CeLa3O4Cl4 (P4mm, #99) / r2SCAN+D3 / mean atomic volume 19.2 A^3/atom
zinc blende AlP / HSE06, on the structure from r2SCAN+rVV10, of the electrons alone, at long wavelengths / n (HSE06) 2.685 / birefringence at the HSE06 level 0.000 [experimental value: refractive index 3 (zincblende, at 500 nm)]
PbSbF9 (C2/c) / HSE / calculated band gap 4.38 eV
Rb2NiPdF6 (R-3m) / r2SCAN+U / density ρ 5.11 g cm⁻³ / ΔE vs. competing phases 1 meV/atom
Rb2PdI5Br (I4mm) / r2SCAN+rVV10 / ΔH_f -0.92 eV/atom
ordered CsBa0.5Sr0.5I3 (P2_1/m, #11) / r2SCAN+rVV10 / density ρ 4.40 g cm⁻³ / ΔE vs. competing phases 21 meV/atom / cohesion energy 3.37 eV/atom
LiLaMgAg (F-43m) / r²SCAN / site magnetic moment (max.) 0.14 μ_B / μ_0M 0.09 T / unsigned degree of spin polarisation at E_F 32 %
LaHTe (P6_3/mmc, #194) / GGA-PBE / density ρ 6.46 g cm⁻³ / ΔE vs. competing phases 16 meV/atom / cohesion energy 4.23 eV/atom